Simulation summary

Q: What does DFT (LDA) give for intermetallic FeCo3Al2 in P4/mmm, No. 123?
A: The net magnetic moment μ is 0.8 Bohr magnetons per atom.

Task: estimate the DFT-r2SCAN result for intermetallic NiAgIn4 in P4/mbm, No. 127 (superlattice with a 2 + 2 repeat).
Answer: formation energy per atom -0.1 eV/atom